{"formula": "reaction Ru(chd)(CO)3* → Ru(cyclo[CH2CHCHCHCHCH])(CO)3* + H* on Ru(0001) precovered with 7.5 CO per nm²", "case": "1.59 nm² cell, chd: 1,3-cyclohexadiene", "xc": "rev-vdW-DF2", "remark": "this method missed its lab check on clean surfaces' barriers; the barrier may be too high, as the path starts above the reactants' lowest state; it binds differently on the clean surface; the clean surface's cell may differ in width", "transition-state destabilization relative to the clean surface, both energies referenced to the gas (positive = less stable) [eV]": 1.32}
{"formula": "IGZO", "sg": "P2/m, no. 10", "case": "cobalt on the gallium site, Ga and Zn ordered in rows, charge 0, spin 2, about Cs symmetry, nucleus: Co with 5 O at 1.87 to 2.16 Å, part of the defect and with the most spin", "xc": "PBEsol on HSE06 geometries", "remark": "not checked against measurements", "C_Q(⁵⁹Co) [MHz]": 149}
{"formula": "alpha-quartz silica", "sg": "P3_221, no. 154", "case": "beryllium on the silicon site, most stable geometry for each charge state", "xc": "r2SCAN", "remark": "not checked against measurements", "lowest principal value of the force dipole tensor at defect charge q = -2, Fermi level at the top of the valence band (positive when it dilates the crystal) [eV]": -2.5, "intermediate principal double-force moment of the defect (elastic dipole, positive = expansive), charge -2, Fermi level at the top of the valence band [eV]": 0.0, "elastic dipole tensor, max. principal value (q = -2, E_F at VBM, > 0 for expansion) [eV]": 0.5}
{"formula": "monoclinic hafnia", "case": "aluminum on the hafnium site paired with nitrogen on the oxygen site, charge +2, on the O site with 3 Hf at 2.04 to 2.14 Å, atom: Hf with 6 O at 2.03 to 2.22 Å and 1 N at 2.43 Å, 2.2 Å from the defect", "xc": "r2SCAN ΔSCF", "remark": "such values missed their lab check, which had only other elements; the frozen core may make Hf's shifts 10 to 20% too large", "Hf 4f BE shift vs. pristine crystal [eV]": 0.44, "initial-state Hf 4f binding-energy shift with respect to the pristine crystal [eV]": 0.50, "final-state term of the Hf 4f CLS (referenced to the defect-free bulk) [eV]": -0.06}